Within optB88-vdW//rev-vdW-DF2, the reaction Al(acac)I* → AlI* + acac* on Al-terminated θ-CuAl2(001) (acac: acetylacetonate) (remark: this method puts whole depositions too far uphill; the surface itself rearranges) is found to have a reaction energy (each species adsorbed separately) of 0.51 eV.

Shear displacement of 1/2[1-10] across the (111) slip plane in AlAs (aluminum arsenide) (F-43m) (shuffle set, 3% tensile strain normal to the slip plane, including work against the constant normal stress) was studied in r2SCAN (remark: not checked against measurements), where its unstable stacking fault energy (also relaxed sideways) equals 1175 mJ/m² and its fraction of the slip at the energy's maximum (also relaxed sideways) equals 0.5.

An ordered monolayer of the phosphonic acid C4H11O3P (R-PO(OH)2 → RPO3H* + H*, R = butyl, H* on a surface anion) on clean monoclinic WO3(001) (packing density 3.69 molecules/nm², 2 per supercell) was studied in rev-vdW-DF2 (remark: protons moved, so the layer isn't quite the equation's product), where its number of gauche bonds in the tails equals 0 per cell, its mean number of bonds to the surface equals 1 per molecule and its mean bond length from the molecule's O to the surface's W equals 2.19 Å.

gas-phase negative ion formation via e⁻ + CoF(OH) → Co(OH)⁻ + F was studied in PBE0-D3(BJ)//ωB97X-D3(BJ) (remark: not checked against measurements), where its thermochemical threshold energy at 0 K equals 4.11 eV.

Within transition-state theory on ωB97M-V//r²SCAN+rVV10, the reaction Ru(chd)(CO)3 → Ru(chd)(CO)2* + CO (Ru(chd)(CO)3 = tricarbonyl(1,3-cyclohexadiene)ruthenium) at a full inhibitor layer of (dimethylamino)trimethylsilane (bound by SiMe3(NMe2) + H* → SiC3H9* + C2H7N; 2.8 per nm²), less one molecule per cell, on amorphous SiO2 surface bearing 4.1 OH groups per nm² (surface cell area 1.45 nm², p = 10 Pa) (remark: not checked against measurements; one patch of a glass that a learned potential made; the slab has a lower form; with estimated vibrations) is found to have a Arrhenius activation energy of the reaction from the adsorbed state (250 °C) of 1.48 eV, a log10 of the rate constant of the reaction from the adsorbed state in s⁻¹ (250 °C) of -0.3 and a log10 of the reaction probability per collision (250 °C) of -12.2.

A defect pair of oxygen at an interstitial site and nitrogen at an interstitial site in 4H-silicon carbide (P6_3mc) (ground-state configuration in each charge state) was studied in HSE06 (remark: not checked against measurements), where its relaxation volume (charge -1, Fermi level at the valence band top) equals 16.8 Å³, its relaxation volume (charge -1, Fermi level at the conduction band bottom) equals 16.4 Å³, its slope of the formation energy with tensile biaxial strain in the (001) plane (charge -1, Fermi level at the valence band top) equals -382 meV/%, its slope of the formation energy with tensile strain under uniaxial stress along [100] (charge -1, Fermi level at the valence band top, minimum over orientations) equals -187 meV/% and its slope of the formation energy with tensile strain under uniaxial stress along [100] (charge -1, Fermi level at the valence band top, maximum over orientations) equals -79 meV/%.

the gas-phase dissociation Hf(OMe)4(CO) → Hf(OMe)4 + CO was studied in PBE0-D3(BJ)//ωB97X-D3(BJ) (remark: not checked against measurements), where its bond dissociation energy at 0 K equals 0.11 eV.

Ca-doped antipolar orthorhombic Pbca ZrO2 with 3.12% Ca on the cation sites and 1.56% charge-compensating O vacancies on the O sites (epitaxially strained to the (111) plane of the polar phase at 0% biaxial strain, in its own lowest-energy orientation, single Zr31CaO63 SQS) was studied in LDA (remark: not checked against measurements), where its energy relative to the polar Pca21 film equals -10.3 meV per formula unit.

An O atom (neighbours Ga at 1.82 Å (which has 4 O), Zn at 2.00 Å (4 O), Zn at 2.09 Å (5 O), Ga at 2.14 Å (5 O); 3.15 Å from the defect) at an O vacancy holding two H (charge 0; as two H on metals; the missing O was bonded to 2 Ga and 1 Zn; nearest metals Ga at 1.8 Å, Zn at 2.0 Å, Zn at 2.5 Å, Zn at 2.6 Å and Zn at 3.5 Å) in a-GaZnO (Ga:Zn = 1:2) was studied in r2SCAN (remark: not checked against measurements; a learned potential made the glass; includes a lasting rearrangement of the glass; with the core hole its sign may differ), where its initial-state O 1s binding-energy shift (relative to its element's mean in the defect-free film) equals 0.01 eV and its initial-state O 1s binding-energy shift (relative to the same atom without the defect) equals -0.63 eV.

Within LAK on r²SCAN geometries, heavily doped Ge (Fd-3m) with In substituting for 1.85% of the host atoms (8.1×10²⁰ cm⁻³) (neutral dopants in a periodic supercell, undoped r2SCAN lattice parameters, without SOC, CBM taken at L) (remark: the same calculation in HSE06 missed its lab check) is found to have a rise of the absorption edge (undoped host with as many holes in rigid bands) of 0.660 eV, an optical effective mass (undoped host with as many holes in rigid bands) of 0.303 m_e and a unscreened plasma energy (undoped host with as many holes in rigid bands) of 1.92 eV.

Ag/Ag(111), single adatom at an A-type step was studied in r²SCAN+rVV10, where its distance to the nearest Ag atom (at the step's foot) equals 2.74 Å, its Bader charge (at the step's foot) equals 0.00 e and its magnitude of its Hirshfeld spin moment (at the step's foot) equals 0.00 μB.

An N atom (in C10H24MoN3; bonded to C and Mo, and to Hf of the surface) of the adsorbed product of the step O-H* + Mo(NtBu)2(NMe2)2 → O-Mo(NtBu)2(NMe2)* + HNMe2 on HfO2(-111) (monoclinic, hydroxylated, 2.3 terminal OH nm⁻² + 2.3 bridging OH nm⁻²) (surface concentration Γ = 0.76 nm⁻²) was studied in r²SCAN ΔSCF on r²SCAN+rVV10 geometries (remark: not checked against measurements; the product may have lower forms), where its core-level N 1s binding-energy shift (relative to N bonded to C and Mo in gaseous Mo(NtBu)2(NMe2)2) equals -0.16 eV, its initial-state part of the N 1s shift (relative to N bonded to C and Mo in gaseous Mo(NtBu)2(NMe2)2) equals 0.85 eV and its final-state (screening) part of the N 1s shift (relative to N bonded to C and Mo in gaseous Mo(NtBu)2(NMe2)2) equals -1.01 eV.